Computed values

crystal; symmetry; theory; real part of the dielectric function at 633 nm; imaginary part of the dielectric constant at a wavelength of 633 nm
tetragonal Nb5Mo4Co; P4/mmm, no. 123; DFT (r2SCAN); -4.1; 25
cubic Cu6CoO8; Fm-3m, no. 225; r2SCAN+U; 4.2; 2.0